a-SiO2 slab with 4.1 surface OH per nm², reaction SiMe(NMe2)3 → SiC7H21N3(H)* (in which the surface's O-H bond parts, with what it took from the surface in brackets; SiMe(NMe2)3 = tris(dimethylamino)(methyl)silane), surface cell area 1.45 nm²; optB88-vdW//r2SCAN+rVV10 (remark: r2SCAN+rVV10 missed its lab check on barriers; one patch of a glass that a learned potential made; the adsorbed and transition states count from slightly different forms of the surface; the reference surface relaxed to a lower form; the slab has a lower form); activation barrier (from the adsorbed state) 0.21 eV
a-HfO2 slab with 6.7 surface OH per nm², reaction C3H9Si* + H2O → C3H10OSi + H* at a full inhibitor layer of (diethylamino)trimethylsilane (bound by SiMe3(NEt2) + H* → SiC3H9* + C4H11N; 2.5 per nm²), surface cell area 1.19 nm²; ωB97M-V//r2SCAN+rVV10 (remark: r2SCAN+rVV10 missed its lab check on layers' densities and losses; one patch of a glass that a learned potential made); activation barrier (from the adsorbed state) 1.97 eV; transition-state energy (relative to the separated reactants) 1.22 eV; reaction energy (from the separated reactants to the adsorbed products) -0.34 eV; reaction energy (from the separated reactants to the separated products) 0.52 eV; desorption energy of the gaseous product 0.86 eV
(001)-(2×1) surface of Si, clean away from the reaction site, reaction H* + H* → H2(g) (recombinative desorption) at neighbouring atoms of two dimers in one row (Si-H and Ge-H), 2.36 nm² supercell; r2SCAN+rVV10 (remark: this method missed its lab check on barriers; the reference surface relaxed to a lower form); activation barrier 1.91 eV; reverse barrier (from the adsorbed products) 0.46 eV
β-Si3N4(0001) with 6.0 OH and 6.0 NH per nm², carrying the product of O-H* + Ru(tmm)(CO)3 → O-Ru(CO)3(tmm·H)*, reaction Ru(CO)3(tmm·H)* + H2 → Ru(CO)2(tmm·H)(H2)* + CO, surface cell area 1.50 nm²; rev-vdW-DF2//r2SCAN+rVV10 (remark: not checked against measurements; a lower path may exist; the ligand could probably leave far faster unaided; the slab has a lower form); activation barrier (from the adsorbed state) 1.16 eV; transition-state energy (relative to the separated reactants) 1.09 eV
α-Al2O3(0001), hydroxylated, 15.3 bridging OH groups/nm², reaction O-H* + AlMe2(OiPr) → O-AlMe(OiPr)* + CH4 (first ligand exchange), 1.37 nm² supercell; RPBE//r2SCAN+rVV10 (remark: r2SCAN+rVV10 missed its lab check on barriers); activation barrier (from the adsorbed state) 0.84 eV; transition-state energy (relative to the separated reactants) 0.23 eV; reverse barrier (from the adsorbed products) 1.76 eV
TiN(111), with a full layer of O in the places of the next N, and H on one O in three, carrying the product of Mo(CO)6 → Mo(CO)5* + CO, reaction Mo(CO)5* + H2 → Mo(CO)5(H2) (which leaves the surface), 0.93 nm² cell; r2SCAN+rVV10 (remark: not checked against measurements; the precursor's own reaction is doubtful); activation barrier (from the adsorbed state) 0.89 eV; transition-state energy (relative to the separated reactants) 0.78 eV; reaction energy (from the separated reactants to the adsorbed products) 0.14 eV
OH-terminated 4H-SiC(0001) (one OH per surface Si atom), etch step (*C)3Si(OH) + HF(g) + HF(g) → (*C)2SiF(OH) + *CH + HF(g) (HF breaking the Si-C back bond, with a second HF as the proton's relay), cell area 0.98 nm²; r2SCAN+rVV10 (remark: this method missed its lab check on barriers; on the hexagonally stacked one of this polytype's two terraces); activation barrier (from the adsorbed state) 3.33 eV; transition-state energy (relative to the separated reactants) 2.21 eV; reverse barrier (from the adsorbed products) 1.28 eV
uncovered Pd(111) surface, etch step NF3(g) → F (on 3 Pd) + NF2 (on 1 Pd) (NF3 breaking its N-F bond), 1.05 nm² supercell; r2SCAN+rVV10 (remark: not checked against measurements; r2SCAN+rVV10's magnetism here may be an artefact); activation barrier (from the adsorbed state) 0.17 eV; transition-state energy (relative to the separated reactants) -0.24 eV; reverse barrier 1.66 eV; overall barrier (largest rise from any state to a later one) 0.17 eV
otherwise hydrogen-covered, 2×1-reconstructed (001) surface of silicon, reaction Ga(C2H5)2* → GaH(C2H5)* + C2H4(g) (β-hydride elimination; the group's β H atom goes to the Ga atom that bore the alkyl) at the two atoms of one dimer (Si-Ga(C2H5)2 and Si-H), cell area 2.36 nm²; HSE06-D3(BJ)//r2SCAN+rVV10 with a ωB97M-V cluster correction (remark: not checked against measurements; the products lie above the transition state; the saddle covers only part of the step); activation barrier (from the start of the path) 1.54 eV; overall barrier (largest rise from any state to a later one, desorption included) 1.54 eV
Ru (0001), bare, reaction NMe3 → C3H8N* + H* (by C-H scission; NMe3 = trimethylamine), surface cell area 1.01 nm²; optB88-vdW//r2SCAN+rVV10 (remark: r2SCAN+rVV10 missed its lab check on barriers); activation barrier (from the adsorbed state) 0.76 eV; transition-state energy (relative to the separated reactants) -0.57 eV
W (110), bare, reaction ZrCp(NMe2)3 → C11H22N3Zr* + H* (by C-H scission; ZrCp(NMe2)3 = (cyclopentadienyl)tris(dimethylamido)zirconium), surface cell area 1.13 nm²; rev-vdW-DF2//r2SCAN+rVV10 (remark: r2SCAN+rVV10 missed its lab check on barriers; crowded by its periodic images; the adsorbed molecule has a nearly broken bond); activation barrier (from the adsorbed state) 0.71 eV
otherwise bare AlAs(110), reaction PH3(g) + CH3* → PH2* + CH4(g) (exchange with a surface group; the molecule's H atom bonds to the surface group's C atom, and the rest of the molecule stays on the surface) at a surface Al atom, neighbouring As atom carrying H, lateral cell area 1.36 nm²; HSE06-D3(BJ)//r2SCAN+rVV10 (remark: not checked against measurements); activation barrier (from the adsorbed state) 1.11 eV; transition-state energy (relative to the separated reactants) -0.17 eV; reverse barrier (from the adsorbed products) 0.87 eV